Calculated properties

formula & symmetry & case & theory & remark & result \\
\hline
α-Al2O3 & R-3c & Be on Al's site, charge +2, spin 3/2, about C3 symmetry, nucleus: O with 3 Al at 1.89 to 2.00 Å, with the most spin, mean of 3 alike & hybrid DFT (HSE06) & - & ¹⁷O isotropic hyperfine coupling constant -18.0 MHz; anisotropic ¹⁷O hyperfine coupling constant b (A∥ = a + 2b) -39.5 MHz; ¹⁷O CQ -12.3 MHz; asymmetry parameter of the electric-field-gradient (EFG) tensor 0.14; net spin within the atom's Voronoi cell 0.781 electrons; s-projected spin magnetization within the atom's PAW sphere 0.012 electrons \\
monoclinic ZrO2 & - & (Cl_O + Nb_Zr) complex, charge -1, spin 1/2, on the O site with 3 Zr at a mean 2.09 Å, about C1 symmetry, nucleus: O with 3 Zr at 2.05 to 2.16 Å, 3.42 Å from the atom with the most spin & PBEsol on HSE06 geometries & - & ¹⁷O isotropic hyperfine coupling constant -3.32 MHz; anisotropic ¹⁷O hyperfine coupling constant b (A∥ = a + 2b) -1.77 MHz; ¹⁷O CQ -0.44 MHz; net spin within the atom's Voronoi cell 0.020 electrons \\
cubic Mg1 O1 & Fm-3m & point defect Ga_Mg, charge 0, spin 1/2, about Oh symmetry, nucleus: O with 5 Mg at 2.06 to 2.11 Å and 1 Ga at 2.19 Å, 2.19 Å from the atom with the most spin, mean of 6 alike & DD-PBE0 on HSE06 geometries & this charge is never the stable one & ¹⁷O isotropic hyperfine coupling constant -127 MHz; anisotropic ¹⁷O hyperfine coupling constant b (A∥ = a + 2b) -11.2 MHz; ¹⁷O CQ -1.04 MHz; net spin within the atom's Voronoi cell 0.077 electrons \\
orthorhombic Hf1 O2 & Pca2_1 & (La_Hf + Zr_Hf) complex, charge 0, spin 1/2, about C1 symmetry, nucleus: O with 3 Hf at 2.11 to 2.24 Å and 1 La at 2.43 Å, 4.66 Å from the atom with the most spin & PBEsol on HSE06 geometries & a lower, rearranged state exists; the electron may be partly the host's own & ¹⁷O isotropic hyperfine coupling constant -2.77 MHz; anisotropic ¹⁷O hyperfine coupling constant b (A∥ = a + 2b) -5.51 MHz; ¹⁷O CQ -1.33 MHz; net spin within the atom's Voronoi cell 0.034 electrons \\
beta-Ga2O3 & C2/m & Ca on Ga's site next to N on O's site, charge +3, spin 1/2, on the O site with 3 Ga at a mean 1.91 Å and the Ga site with 6 O at a mean 2.00 Å, about C1 symmetry, nucleus: O with 1 N at 1.33 Å and 1 Ga at 2.02 Å, 1.33 Å from the atom with the most spin & DD-PBE0 on HSE06 geometries & - & ¹⁷O isotropic hyperfine coupling constant -17.2 MHz; anisotropic ¹⁷O hyperfine coupling constant b (A∥ = a + 2b) -29.4 MHz; ¹⁷O CQ -11.6 MHz; net spin within the atom's Voronoi cell 0.155 electrons \\
hafnon (HfSiO4) & - & point defect Co_Hf, charge 0, spin 5/2, about Cs symmetry, nucleus: O with 1 Si at 1.63 Å, 1 Co at 2.08 Å and 1 Hf at 2.25 Å, 2.08 Å from the atom with the most spin, mean of 2 alike & PBEsol on HSE06 geometries & - & ¹⁷O isotropic hyperfine coupling constant -18.3 MHz; anisotropic ¹⁷O hyperfine coupling constant b (A∥ = a + 2b) -2.76 MHz; ¹⁷O CQ -3.84 MHz; net spin within the atom's Voronoi cell 0.160 electrons \\
zircon-type ZrSiO4 & - & (La_Zr + La_Zr) complex, charge -1, spin 1/2, about Cs symmetry, nucleus: O with 1 Si at 1.61 Å, 1 Zr at 2.09 Å and 1 La at 2.49 Å, 4.53 Å from the atom with the most spin & DD-PBE0 on HSE06 geometries & - & ¹⁷O isotropic hyperfine coupling constant -4.47 MHz; anisotropic ¹⁷O hyperfine coupling constant b (A∥ = a + 2b) -8.41 MHz; ¹⁷O CQ -3.12 MHz; net spin within the atom's Voronoi cell 0.047 electrons \\
ordered Hf0.5Zr0.5O2 & Pc & (C_O + Sc_Hf) complex, polar orthorhombic phase, Hf and Zr in alternate (001) planes, charge 0, spin 1/2, on the O site with 2 Hf and 1 Zr at a mean 2.11 Å, about C1 symmetry, nucleus: O with 2 Zr at 2.12 to 2.25 Å, 1 Sc at 2.14 Å and 1 Hf at 2.21 Å, 2.75 Å from the atom with the most spin & DD-PBE0 on HSE06 geometries & this charge is never the stable one & ¹⁷O isotropic hyperfine coupling constant -14.2 MHz; anisotropic ¹⁷O hyperfine coupling constant b (A∥ = a + 2b) -4.86 MHz; ¹⁷O CQ -1.13 MHz; net spin within the atom's Voronoi cell 0.033 electrons \\
hexagonal La2O3 & P-3m1 & Zr on La's site next to a vacancy of O, charge 0, spin 1/2, on the O site with 4 La at a mean 2.39 Å, about Cs symmetry, nucleus: O with 1 Zr at 2.06 Å and 3 La at 2.37 to 2.46 Å, 2.06 Å from the atom with the most spin, mean of 2 alike & hybrid DFT (HSE06) & this charge is never the stable one & ¹⁷O isotropic hyperfine coupling constant -1.84 MHz; anisotropic ¹⁷O hyperfine coupling constant b (A∥ = a + 2b) -4.06 MHz; net spin within the atom's Voronoi cell 0.054 electrons; local p-channel spin population (PAW-sphere projection) 0.015 electrons \\
alpha-quartz SiO2 & P3221 & C on Si's site next to S on O's site, charge +1, spin 1/2, about C1 symmetry, nucleus: O with 2 Si at 1.61 Å, 3.17 Å from the atom with the most spin & r²SCAN on HSE06 geometries & in a test radical the isotropic part was over 25% off the all-electron value & ¹⁷O isotropic hyperfine coupling constant -9.55 MHz; anisotropic ¹⁷O hyperfine coupling constant b (A∥ = a + 2b) -2.82 MHz \\
tetragonal SrTiO3 & - & point defect Cr_Ti, charge -1, spin 3/2, about C1 symmetry, nucleus: O with 2 Ti at 1.89 to 2.03 Å and 3 Sr at 2.71 to 2.78 Å, 4.31 Å from the atom with the most spin, mean of 2 alike & hybrid DFT (HSE06) & some of the distortion may be the host's own; its structure isn't quite that of the measured centre & ¹⁷O isotropic hyperfine coupling constant -0.08 MHz; anisotropic ¹⁷O hyperfine coupling constant b (A∥ = a + 2b) -0.23 MHz; ¹⁷O CQ -1.13 MHz; asymmetry parameter of the electric-field-gradient (EFG) tensor 0.20; net spin within the atom's Voronoi cell 0.002 electrons; local p-channel spin population (PAW-sphere projection) 0.001 electrons \\